Computed values

At the SevenNet-0 (machine-learned potential) level, LuCdSn (F-43m, no. 216) (remark: without LO-TO splitting) shows a highest-frequency Γ mode without LO–TO splitting of 144 cm-1.